Computed values

HSE06 run on gallium monoarsenide, oxygen-silicon pair (O_As–Si_As), charge -1, spin 1/2, about C1 symmetry, nucleus: As with 4 Ga at 2.44 to 2.46 Å, 2.46 Å from the atom with the most spin (remark: this charge is never the stable one; the isotropic part lacks core polarization; in a test radical the isotropic part was over 25% off the all-electron value) finished: ⁷⁵As hyperfine principal component A1 (ordered by increasing magnitude) = 77.6 MHz, intermediate-magnitude principal value of the ⁷⁵As hyperfine tensor = 82.3 MHz, ⁷⁵As A-tensor principal value A3 (ordered by increasing magnitude) = 127 MHz
HSE06 run on wurtzite GaN (P63mc), As on N's site next to Li on Ga's site, charge +1, spin 1/2, about C1 symmetry, nucleus: As with 1 N at 2.01 Å, 1 Li at 2.32 Å and 2 Ga at 2.41 to 2.46 Å, part of the defect and with the most spin (remark: a lower, rearranged state exists; the isotropic part lacks core polarization; in a test radical the isotropic part was over 25% off the all-electron value) finished: ⁷⁵As hyperfine principal component A1 (ordered by increasing magnitude) = 127 MHz, intermediate-magnitude principal value of the ⁷⁵As hyperfine tensor = 137 MHz, ⁷⁵As A-tensor principal value A3 (ordered by increasing magnitude) = 619 MHz